Calculated properties

| Compound | Symmetry | System | Theory | Remark | Ta-rich equilibrium activation enthalpy of diffusion via V_Ta, with its most stable site as the zero of energy [eV] | Equilibrium activation energy Q for diffusion via Ta vacancies in the N-rich limit, measured from its lowest-energy site [eV] |
|---|---|---|---|---|---|---|
| hexagonal tantalum(III) nitride | P-6m2, hexagonal | dissolved K, rich limits from the elemental reference phases or the onset of spontaneous vacancy formation, neglecting secondary compound phases | optB86b-vdW on r2SCAN geometries | the same calculation in r2SCAN missed its lab check; a structure wasn't relaxed in its final electronic state; this route is in doubt | 6.40 | 3.73 |